Calculated properties

When rhombohedral Sc2In2AlN5 (space group R-3m) is calculated with r²SCAN, the direction-averaged hole mass m_h (harmonic mean) is 0.653 m0.